DFT results

Q: What does r2SCAN ΔSCF on r2SCAN+rVV10 geometries give for a surface In atom (bonded to 5 O, and to N of the adsorbate; 1.0 Å below the adsorbate-free surface's top heavy atom; one of 2 alike) beside intact adsorbed Hf(NMe2)4 on bare bixbyite In2O3(111) (coverage 0.56 per nm²) (remark: its lab check passed, but had no case like this)?
A: The ΔBE(In 3d5/2) vs. the substrate peak is 0.07 eV, the initial-state contribution to the In 3d5/2 core-level shift relative to the substrate peak is 0.07 eV and the core-hole screening contribution to the In 3d5/2 BE shift relative to the substrate signal is 0.00 eV.